Ba4Mg(CN2)4F2 [P2_1/c, no. 14] by HSE06 -> computed E_g 5.0 eV